Computed values

At the r²SCAN+rVV10 level, Ag(111) slab, initially bare, with F surface coverage of 4.6 atoms per square nanometre (0.86 nm² cell) shows a mean Bader charge before modification of surface Ag bonded to 1 F of the added atoms of -0.02 e, a final-state mean Bader charge of surface silver bonded to 1 added F of 0.21 e, a mean interatomic distance, prior to modification, along the Ag–Ag back bonds that stay intact, for surface Ag binding 1 added F of 2.881 angstrom and a ⟨d(Ag–Ag)⟩ of the intact back bonds after modification for surface Ag bonded to 1 of the added F atoms of 2.874 angstrom.
At the RPBE//rev-vdW-DF2 level, SiIN(CH₃)₂ adsorbed on the Si/Ti-terminated Ti₅Si₃(0001) surface (remark: the same calculation in rev-vdW-DF2 missed its lab check; the program warned about an electronic state) shows an E_f vs. CH₄(g), NH₃(g), SiH₄(g), HI(g) and H₂(g) of -0.02 eV.
According to r²SCAN with a full core hole, an O atom (neighbours Ga at 1.80 Å (which has 4 O), Zn at 1.91 Å (4 O), Zn at 1.92 Å (4 O)) in amorphous In-Ga-Zn-O (In:Ga:Zn = 1:3:6) (defect-free, quenched sample 6, 1 eV broadening, energy scale calibrated to ZnO's measured peak) (remark: such values missed their lab check; a learned potential made the glass) has an O K-edge absorption threshold (taken at a cross-section of 0.25 Mb) of 532.37 eV, a spectral centroid Ec of the oxygen K-edge absorption in the range 528 to 548 eV of 538.76 eV, a X-ray absorption peak energy Ep (O K edge, 1st of 4 peaks) of 534.2 eV, an O K-edge absorption peak energy (2nd of 4 peaks) of 536.5 eV, an energy position of peak 3 of 4 in the O K-edge absorption spectrum of 540.0 eV and a location of the 4th of 4 maxima in the O K-edge absorption cross-section of 547.1 eV.
According to G0W0@ωB97X-D3(BJ)//ωB97X-D3(BJ), gaseous V(SH)2 (name: bis(sulfanyl)vanadium) (remark: not checked against measurements) has a negative of the energy of occupied level 1 relative to vacuum, counted from the highest, degenerate levels grouped of 9.2 eV, a negative of the energy of occupied level 2 relative to vacuum, counted from the highest, degenerate levels grouped of 9.5 eV, a negative of the energy of occupied level 3 relative to vacuum, counted from the highest, degenerate levels grouped of 9.7 eV, a negative of the energy of occupied level 4 relative to vacuum, counted from the highest, degenerate levels grouped of 9.8 eV, a negative of the energy of occupied level 5 relative to vacuum, counted from the highest, degenerate levels grouped of 10.0 eV and a negative of the energy of occupied level 6 relative to vacuum, counted from the highest, degenerate levels grouped of 10.0 eV.
At the HSE06 (relaxed in HSE06) + transition-state theory with r²SCAN prefactors level, one H atom captured in an O vacancy in a-InGaZnO_x (In:Ga:Zn = 3:2:1) (mean over sites) (remark: a learned potential made the glass; not checked against measurements; in r2SCAN it would probably ionise first at some sites) shows a log10 of the hop rate (s⁻¹) for the lowest-barrier jump of metal-bound H to form a hydroxyl, charge state +1, 100 °C of -1.9, a log10 of the hop rate (s⁻¹) for the lowest-barrier jump of metal-bound H to form a hydroxyl, charge state +1, 250 °C of 2.3 and a log10 of the hop rate (s⁻¹) for the lowest-barrier jump of metal-bound H to form a hydroxyl, charge state +1, 400 °C of 4.8.
According to RPBE ΔSCF on r²SCAN+rVV10 geometries, a surface Mo atom (bonded to 10 Mo, and to C of the adsorbate; level with the adsorbate-free surface's top heavy atom; one of 2 alike) beside intact adsorbed CpH on uncovered (110) face of molybdenum (coverage 0.89 per nm²) (remark: its lab check passed, but had no case like this) has a BE(Mo 3d5/2) relative to the Fermi edge with single-line experimental calibration of 227.66 eV and a Mo 3d5/2 core-level shift with respect to the substrate line of -0.24 eV.
According to optB88-vdW//rev-vdW-DF2, the elementary step CH₃OH* ⟶ CH₂OH* + H* on a Rh(211) surface precovered with hexafluoroacetylacetonate at 1.7 nm⁻² (1.78 nm² cell, hfac: hexafluoroacetylacetonate) (remark: the same calculation in rev-vdW-DF2 missed its lab check on clean surfaces' barriers; the layer has a lower arrangement that the search missed; the layer rearranges into a higher form than its reference, and a lower one may exist; the search may have missed a lower arrangement of the layer) has a reaction barrier measured from the adsorbed reactant of 0.73 eV and a reverse activation energy relative to the separately adsorbed products of 0.71 eV.
According to DFT-r2SCAN, a Zn atom (bonded to 4 O; 2.74 Å from the defect) at interstitial H (charge -1; as a hydroxyl; nearest metals Zn at 2.4 Å, Zn at 2.5 Å, Zn at 2.7 Å, Zn at 2.8 Å and Zn at 2.8 Å) in indium zinc oxide (amorphous, 1 In per 5 Zn) (remark: such values missed their lab check; a learned potential made the glass; it may ionize in a larger cell; metals trap two of the electrons, and in HSE06 such forms are almost never as stable as charge +1) has a C_Q(⁶⁷Zn) of -25.1 MHz and an asymmetry parameter of the nuclear quadrupole interaction of 0.53.
At the r²SCAN+rVV10//rev-vdW-DF2 level, the reaction 1/2 [RhCl(CO)2]2(g) + 2 AlI3(g) → RhAl(s) + AlClI2(g) + 2 CO(g) + 2 I2(g) (remark: this method missed its lab check, putting depositions too far uphill) shows a Gibbs free energy of reaction at 300 °C and 1 bar partial pressure of each gas of 0.47 eV and a Gibbs free energy of reaction at 400 °C and 1 bar partial pressure of each gas of 0.16 eV.
According to DFT-HSE06, W on Hf's site in HfO2 (Pca21) (charge 0, spin 1, about C1 symmetry, nucleus: Hf with 7 O at 2.03 to 2.27 Å, 3.39 Å from the atom with the most spin) (remark: hardly checked against measurements for such a metal; the electron may be partly the host's own; the isotropic part lacks core polarization) has a ¹⁷⁷Hf A-tensor eigenvalue of smallest magnitude of 6.01 MHz, a ¹⁷⁷Hf principal hyperfine coupling constant (middle by magnitude) of 6.34 MHz and a ¹⁷⁷Hf HFC principal value Aii (greatest in magnitude) of 6.97 MHz.
At the PBEsol (partly with r²SCAN force constants) + T-matrix and Boltzmann transport level, Co on Ga's site in wurtzite GaN (P63mc) (charge +2, no free-carrier scattering, 1e20 defects/cm³, averaged over directions) (remark: the same calculation in r2SCAN missed its lab check on dopants that give free carriers; the defect's scattering is probably a little low; the change in the bonds probably reaches beyond the atoms calculated; from a small supercell, whose images affect the defect strongly) shows a lattice thermal conductivity κL at 200 K of 250 W/(m K), a lattice thermal conductivity κL at 400 K of 111 W/(m K) and a lattice thermal conductivity κL at 600 K of 73.4 W/(m K).
According to r²SCAN+rVV10 with HSE06 band edges, Fe on Mo's site in 2H-MoSe2 (P63/mmc) (remark: a further charge may be stable; this method missed its lab check) has a highest stable charge state of 1 e.
At the PBE0-D3(BJ) on r²SCAN+rVV10 geometries level, one He atom in amorphous CaMgSi2O6 (at one cell's lowest site, centred 2.39 Å from the nearest atom of the undisturbed glass, closest contact He to Ca 2.43 Å) (remark: not checked against measurements; a learned potential made the glass) shows an insertion energy (from the gas phase, negative when bound) of 0.07 eV.
At the ωB97M-V/C-PCM//B3LYP-D4 level, the conversion of In(OH)₂(OInCl₂(H₂O))(H₂O) into InCl₃(H₂O) and In(OH)₃(H₂O) by reaction with HCl in water (undissociated molecules at 1 mol/L in pure water, no explicit solvent) (remark: checked against only a few measurements) shows a Gibbs free energy of reaction at 25 °C of -34.4 kJ/mol.
According to r²SCAN+rVV10, a single Ir adatom on graphene with its in-plane lattice constant expanded by 3% in both directions has a shortest distance to an C atom at the transition state of the lowest-barrier hop of 2.01 angstrom, an elevation above the unadsorbed surface's outermost atom at the activated state of the easiest hop of 1.89 angstrom, a Bader charge at the transition state for the most favourable hop of 0.17 e and a magnitude of the Hirshfeld atomic spin population N↑ − N↓ of the adatom at the easiest hop's saddle point of 0.83 μ_B.
At the harmonic transition-state theory on optB88-vdW//rev-vdW-DF2 level, the reaction RuO₄* → RuO₃* + O* on Ru/Si-terminated CsCl-type RuSi(110) with 7.2 CH₃ per nm² preadsorbed (0.97 nm² cell) (remark: the same calculation in rev-vdW-DF2 missed its lab check on clean surfaces' barriers; the surface itself rearranges; an adsorbed state may be short-lived; no saddle, and the path may rise further; may be too fast, as any rise to the separated fragments isn't counted) shows a log10 of the rate constant of the forward reaction in s⁻¹ at 200 °C of 9.2, a log10 of the rate constant of the forward reaction in s⁻¹ at 300 °C of 9.8 and a log10 of the rate constant of the forward reaction in s⁻¹ at 400 °C of 10.2.